DFT results

compound & symmetry & system & method & result \\
\hline
Hf$_2$ZrNi$_4$Bi$_2$Sb$_2$ & I$\bar{4}$2m & 121Sb Mössbauer spectrum & r2SCAN & chemical isomer shift of antimony with respect to InSb 2.17 mm/s; quadrupole coupling eQV_zz at the Sb site -2.50 mm/s; main component V$_{zz}$ of the EFG tensor at Sb 5.71 ×10²¹ V/m²; electric field gradient asymmetry η at the antimony nucleus 0.01 \\
Ta$_6$GaSb & Pm$\bar{3}$ & 121Sb Mössbauer spectrum & r2SCAN & chemical isomer shift of antimony with respect to InSb 3.70 mm/s; quadrupole coupling eQV_zz at the Sb site 0.00 mm/s \\
Ta$_4$GeC$_2$Sb & P$\bar{6}$m2 & 121Sb Mössbauer spectrum & r2SCAN & chemical isomer shift of antimony with respect to InSb 1.05 mm/s; quadrupole coupling eQV_zz at the Sb site 4.01 mm/s; main component V$_{zz}$ of the EFG tensor at Sb -9.16 ×10²¹ V/m²; electric field gradient asymmetry η at the antimony nucleus 0.00 \\
Sc6GeSb2Te3 & C2/m & 121Sb Mössbauer spectrum & r2SCAN & chemical isomer shift of antimony with respect to InSb 1.51 mm/s; quadrupole coupling eQV_zz at the Sb site -0.34 mm/s; main component V$_{zz}$ of the EFG tensor at Sb 0.77 ×10²¹ V/m²; electric field gradient asymmetry η at the antimony nucleus 0.41 \\